{"formula": "bare W(110) versus amorphous Si3N4 with 4.3 NH2 and 4.3 NH per nm²", "case": "initial uptake of tetrakis(dimethylamido)molybdenum after the inhibitor bis(dimethylamino)dimethylsilane (100 Pa; a layer with a one-molecule gap in each cell wherever it stays), precursor at 10 Pa", "xc": "transition-state theory on rev-vdW-DF2//r2SCAN+rVV10 (no better than guessing on published processes)", "remark": "this method missed its lab check on sticking probabilities; first steps on ideal surfaces, not a film's selectivity; one patch of a glass that a learned potential made; the reference surface relaxed to a lower form; the slab has a lower form; this approach missed its lab check on selectivity; uptake on W(110) may be too high", "log10(R_W(110)/R_Si₃N₄) for uptake at 150 °C": 7.3, "log10(R_W(110)/R_Si₃N₄) for uptake at 250 °C": 7.2, "log10(R_W(110)/R_Si₃N₄) for uptake at 350 °C": 7.1}